At the PET-OMAD-S+D3(BJ) (machine-learned potential) level, C2HgN2Se2 (#14) (-3% [010] uniaxial strain) shows an energy difference ΔE with respect to the unstrained lattice of 0.950 meV/atom and a uniaxial stress (+ tensile, − compressive) of -0.578 GPa.

According to DFT-r2SCAN, 4H-ZnS (-3% strain along [1-100], no Poisson relaxation) has an energy difference ΔE with respect to the unstrained lattice of 7.598 meV/atom and a uniaxial stress (+ tensile, − compressive) of -4.038 GPa.

At the r²SCAN+D3(BJ) level, CuSnO2 (C2/m) (-4.5% biaxial strain in the (010) plane, other dimensions held) (remark: doubtful) shows an energy difference ΔE with respect to the unstrained lattice of 27.56 meV/atom.

At the r²SCAN+D3(BJ) level, NbS3-I (P-1) (+4.5% shear strain between [100] and [010]) shows an energy difference ΔE with respect to the unstrained lattice of 4.257 meV/atom and a shear stress τ of 1.597 GPa.

According to DFT-PBEsol, KSeO4 (P-1) (+1.5% uniaxial strain along [100]) has an energy difference ΔE with respect to the unstrained lattice of 0.037 meV/atom and a uniaxial stress (+ tensile, − compressive) of 0.215 GPa.

At the CHGNet 0.3.0 (machine-learned potential) level, Sn6S5 (#12) (-0.8% [001] uniaxial strain) (remark: doubtful: it relaxed to a cell whose proportions differ from the given one's by over 8%) shows an energy difference ΔE with respect to the unstrained lattice of 0.020 meV/atom and a uniaxial stress (+ tensile, − compressive) of -0.031 GPa.

At the MEAM (force field) level, Ni6Ti7 (#166) (biaxially strained by +1.5% in the (0001) plane) shows an energy difference ΔE with respect to the unstrained lattice of 5.629 meV/atom and a mean in-plane normal stress in the tension-positive convention of 4.272 GPa.

At the PET-OMAD-S (machine-learned potential) level, W2CoAl3 (R-3m) (+1.5% biaxial strain in the (0001) plane) shows an energy difference ΔE with respect to the unstrained lattice of 7.332 meV/atom and a mean in-plane normal stress in the tension-positive convention of 5.862 GPa.

According to PET-MAD-S 1.6 (machine-learned potential), Cu4Hg2SiGeS4Se4 (P1) (-0.8% biaxial strain in the (010) plane) has an energy difference ΔE with respect to the unstrained lattice of 1.022 meV/atom and a mean in-plane normal stress in the tension-positive convention of -1.002 GPa.

At the MACE-MPA-0+D3(BJ) (machine-learned potential) level, SiP2O6F2 (#147) (biaxially strained by -1.5% in the (0001) plane) shows an energy difference ΔE with respect to the unstrained lattice of 2.193 meV/atom and a mean in-plane normal stress in the tension-positive convention of -1.939 GPa.

According to PET-OMAD-S+D3(BJ) (machine-learned potential), MgGaInO4 (#160) (biaxially strained by +1.6% in the (0001) plane) has an energy difference ΔE with respect to the unstrained lattice of 4.869 meV/atom and a mean in-plane normal stress in the tension-positive convention of 4.181 GPa.

According to r²SCAN+rVV10, In2B4PSb5 (#156) (biaxially strained by -1.5% in the (0001) plane) (remark: doubtful) has an energy difference ΔE with respect to the unstrained lattice of 1.498 meV/atom.

According to PET-MAD-S 1.6+D3(BJ) (machine-learned potential), WMoAs2Br2 (P3m1) (+1% biaxial strain in the (0001) plane) has an energy difference ΔE with respect to the unstrained lattice of 2.378 meV/atom and a mean in-plane normal stress in the tension-positive convention of 1.807 GPa.

At the SCAN level, wurtzite InSb (#186) (+2.4% strain along [0001], no Poisson relaxation) shows an energy difference ΔE with respect to the unstrained lattice of 5.252 meV/atom and a uniaxial stress (+ tensile, − compressive) of 2.151 GPa.

At the PET-OMat-S (machine-learned potential) level, Sc2PtCu2 (I4/mmm) (-2.4% uniaxial strain along [110], other dimensions held) shows an energy difference ΔE with respect to the unstrained lattice of 6.513 meV/atom and a uniaxial stress (+ tensile, − compressive) of -5.451 GPa.

At the DFT-r2SCAN level, GaZnF5 (#71) (+3% strain along [100], no Poisson relaxation) (remark: doubtful: two programs disagree under PBEsol) shows an energy difference ΔE with respect to the unstrained lattice of 7.007 meV/atom.